With HSE06, we obtain for O-site F paired with interstitial H (F(O)–H(i)) in monoclinic HfO2 (charge -1, spin 1/2, on the O site with 3 Hf at a mean 2.08 Å, about C1 symmetry, nucleus: Hf with 7 O at 2.05 to 2.26 Å, 3.41 Å from the atom with the most spin) (remark: hardly checked against measurements for such a metal; this charge is never the stable one; the orbital term is left out, and may be large; the isotropic part lacks core polarization) an isotropic ¹⁷⁷Hf hyperfine coupling a of 25.7 MHz and an axial ¹⁷⁷Hf hyperfine coupling b (A∥ = a + 2b) of -0.57 MHz.